Calculated properties

Q: What does LAK on r2SCAN geometries give for an O atom (bonded to 3 In and 1 Ga; to 2 In, 1 Ga and 1 Zn without the defect; 2.78 Å from the defect) at an O vacancy (charge +2; the missing O was bonded to 2 In and 1 Zn; nearest metals Zn at 2.1 Å, In at 2.4 Å, In at 2.4 Å, Zn at 3.0 Å and In at 3.3 Å) in amorphous InGaZnO_x (In/Ga/Zn molar ratio 5/1/6) (remark: such values missed their lab check; a learned potential made the glass; includes a lasting rearrangement of the glass)?
A: The quadrupole coupling C_Q of ¹⁷O is 2.30 MHz.

Q: What does scalar-relativistic r2SCAN give for an isolated neutral C–Sc atom pair (energy: CM frame, scattering: classical, potential: repulsive part, state: lowest found) (remark: not checked against measurements)?
A: The momentum-transfer cross section (at 100 eV) is 1.91 Å², the momentum-transfer cross section (at 300 eV) is 1.10 Å², the momentum-transfer cross section (at 1000 eV) is 0.468 Å² and the momentum-transfer cross section (at 3000 eV) is 0.184 Å².

Task: estimate the r2SCAN+rVV10 result for Mg-doped tetragonal (P42/nmc) HfO2 with Mg on 3.12% of cation sites and compensating vacancies on 1.56% of O sites (Hf31MgO63 SQS supercell, one configuration, matched to the polar phase's (001) plane at -1% biaxial strain, own lowest-energy orientation) (remark: this method missed its lab check; the tetragonal cell is distorted, and is tetragonal only on average).
Answer: energy relative to the polar Pca21 film 57.0 meV per formula unit

Task: estimate the r2SCAN-D4//ωB97X-D3(BJ) result for the gas-phase dissociative ionization e⁻ + SiMe2(OSiMe3)2 → (CH3)2SiOSi(CH3)2OSi(CH3)3⁺ + CH3 + 2 e⁻ (parent molecule: octamethyltrisiloxane) (remark: not checked against measurements).
Answer: thermochemical threshold energy at 0 K 9.33 eV

Task: estimate the r2SCAN+rVV10 result for TiO2 with a rutile-type crystal structure (coherent (001) epitaxy on MoO2, film space group I-4, axes as in ideal rutile, chosen so that a ≤ b) (remark: not checked against measurements).
Answer: lattice constant a 4.848 Å, lattice constant b 4.848 Å, lattice constant c 2.883 Å and volume per formula unit 33.88 Å³

Q: What does HSE06 give for an O vacancy in an Mo(110)-electrode stack of (010) m-HfO2 holding 5.6 more O per nm² (in m-HfO2, 6.9 Å from the outermost atomic plane of the electrode at interface 2, coordinated by 4 Hf, 9.4×10¹³ cm⁻²) (remark: one site in one model; not checked against measurements)?
A: The formation energy at the electrode's Fermi level (against O2 molecules) is 6.46 eV, the scavenging energy to move this site's O into the electrode (negative if favourable) (between the electrode's inner atoms) is 5.96 eV and the energy to move this site's O to the nearer interface (negative if favourable) is 2.70 eV.

Task: estimate the (RPA+rSE)@PBEsol//r2SCAN+rVV10 result for the reaction HF(g) → HF(surface, split or whole) on initially bare Si(100), with buckled dimers (p(2×2)), after adsorbing 6.8 HF per nm² (1.18 nm² cell) (remark: r2SCAN+rVV10 missed its lab check on metals; a rebuilt layer, which a real surface needn't reach).
Answer: mean reaction energy (from zero up to this coverage) -2.43 eV

Task: estimate the RPBE//rev-vdW-DF2 result for the decomposition step of surface-bound cyclic C(CH3)CH2CH2CH2CH to cyclic C(CH3)CH2CH2CHCH plus adsorbed H on Ir(111) (remark: not checked against measurements).
Answer: reaction energy (each species adsorbed separately) -0.23 eV

Task: estimate the r2SCAN result for the complex formed by a Sn atom occupying a Si lattice site and a F atom occupying an O lattice site (SnSi–FO) in α-quartz silica (P3221) (charge +1, C1 symmetry, atom: the defect's F, with 1 Si as neighbours).
Answer: on-site force constant (stiffest axis, with all other atoms held) 33.2 eV/Å², on-site force constant (middle axis, with all other atoms held) 3.73 eV/Å² and on-site force constant (softest axis, with all other atoms held) 3.39 eV/Å²

Q: What does PBE0-D3(BJ)//ωB97X-D3(BJ) give for the gas-phase ion-pair formation e⁻ + MoO2Cl(OEt) → MoO2(OEt)⁺ + Cl⁻ + e⁻ (remark: not checked against measurements)?
A: The thermochemical threshold energy at 0 K is 9.26 eV.

Task: estimate the PBEsol on r2SCAN+rVV10 geometries result for a free-standing (111) film of 2 cation layers cut from polar orthorhombic (Pca21) Hf0.5Zr0.5O2 (polar axis c, Hf and Zr in alternate planes, with 4 H2O taken up on each face per 45 Å² cell) (remark: the same calculation in r2SCAN+rVV10 missed its lab check; includes the effect of the field from its faces' net charge).
Answer: energy change from the bare film (per H2O taken up, negative if favorable) -1.132 eV

Q: What does HSE06 give for a N atom occupying an O lattice site (NO) in rhombohedral LAO (lowest-energy configuration for each charge state) (remark: rough, as the host's stress is far from linear; not checked against measurements)?
A: The change in formation energy at a hydrostatic volume change of -1.5% (charge +3, Fermi level at the valence band top) is 256 meV, the change in formation energy at a hydrostatic volume change of +1.5% (charge +3, Fermi level at the valence band top) is -258 meV, the change in formation energy at +2% biaxial strain in the (001) plane (charge +3, Fermi level at the valence band top) is -402 meV, the change in formation energy at -1% strain under uniaxial stress along [100] in the most favourable orientation (charge +3, Fermi level at the valence band top) is 260 meV and the change in formation energy at +1% strain under uniaxial stress along [100] in the most favourable orientation (charge +3, Fermi level at the valence band top) is -2 meV.

Q: What does HSE06 give for an Ag atom occupying a Ga lattice site (AgGa) in InGaZnO4 (IGZO) (P2/m) (Ga and Zn ordered in rows, charge -1, spin 1/2, about Cs symmetry, nucleus: O with 1 Ga at 1.82 Å, 2 Zn at 1.92 to 2.13 Å and 1 Ag at 2.22 Å, 2.22 Å from the atom with the most spin, mean of 2 alike)?
A: The isotropic ¹⁷O hyperfine coupling a is -27.3 MHz, the axial ¹⁷O hyperfine coupling b (A∥ = a + 2b) is -11.3 MHz, the net spin on the atom (in its Voronoi cell) is 0.063 electrons, the net s spin on the atom (in its PAW sphere) is 0.004 electrons and the net p spin on the atom (in its PAW sphere) is 0.056 electrons.

Task: estimate the HSE06 result for B at an interstitial site (B_i) in CuAu-ordered AlGaAs2 (P-4m2) (ordered alloy, chemical potentials referenced to the elemental phases) (remark: a lower state may be missing; not checked against measurements).
Answer: formation energy with Fermi level in mid gap 4.01 eV, most stable charge with Fermi level in mid gap 1 e, formation energy with Fermi level at valence band top (charge +1) 3.08 eV and formation energy with Fermi level at valence band top (charge -1) 5.67 eV

Q: What does HSE06-D3(BJ)//r2SCAN+rVV10 give for the reaction Al(acac)* + 2 F* → Al vacancy + AlF2(acac)(g) at a top Al atom (originally bonded to 3 F and 3 O) on fluorinated α-Al2O3(0001) with 10.2×10¹⁴ F/cm² (rebuilt surface geometry, in-plane cell area 1.37 nm²) (remark: not checked against measurements; the starting site has a lower form; the surface has many rebuilt forms, and lower ones may exist)?
A: The desorption energy of the etch product is 5.05 eV.

Task: estimate the r2SCAN+rVV10 result for the reaction O-H* + HfCp2Cl2 → O-Hf(C5H5)Cl2* + CpH (HfCp2Cl2 = dichlorobis(cyclopentadienyl)hafnium) on amorphous MoO3 with 4.1 × 10¹⁴ OH/cm² (model of Mo native oxide) (supercell area of 1.46 nm²) (remark: not checked against measurements; includes a surface proton's move; one patch of a glass that a learned potential made).
Answer: reaction energy (from the separated reactants to the separated products) -0.69 eV